Computed values

r2SCAN meta-GGA gives a C–Li defect pair (C(Si)–Li(i)) in α-quartz SiO2 (space group P3221, No. 154) (defect charge of +1) (remark: such values missed their lab check) an initial-state O 1s core-level shift (CLS) in binding energy vs. pristine bulk, mean over 2 atoms 1.2 Å from the defect centre of 1.90 eV, an initial-state O 1s core-level shift (CLS) in binding energy vs. pristine bulk, mean over 2 atoms 2.3 Å from the defect centre of 1.64 eV, an initial-state Si 2p core-level shift (CLS) in binding energy vs. pristine bulk, mean over 2 atoms 2.8 Å from the defect centre of 1.22 eV, an initial-state O 1s core-level binding-energy shift relative to the perfect crystal (single atom 3.1 Å from the defect center, lower value of the 2 inequivalent sites at that distance) of 0.84 eV, an initial-state O 1s core-level binding energy shift relative to the pristine crystal, averaged over 2 atoms at 3.1 Å from the defect center (higher value of 2 inequivalent site types at that distance) of 1.45 eV and an initial-state ΔEB(Si 2p) w.r.t. perfect crystal (avg. of 2 atoms at r = 3.6 Å from defect center, lower-valued of 2 site types at this r) of 0.90 eV.